Simulation summary

formula & symmetry & theory & remark & calculated E_g (direct) [eV] \\
\hline
cobaltic chloride & P-31m & GW (G₀W₀@HSE06) & doubtful: differences from other cells or methods may come from unequal k-meshes, smearings or other settings & 4.699 \\